| Compound | System | Functional | Quadrupole coupling eQVzz/h of ¹⁷O [MHz] | Net spin on the atom (in its Voronoi cell) [electrons] |
|---|---|---|---|---|
| baddeleyite-type HfO2 | O-site C, charge +1, spin 1/2, on the O site with 3 Hf at a mean 2.08 Å, about C1 symmetry, nucleus: O with 4 Hf at 2.12 to 2.24 Å, 2.68 Å from the atom with the most spin | r2SCAN on HSE06 geometries | -0.83 | 0.014 |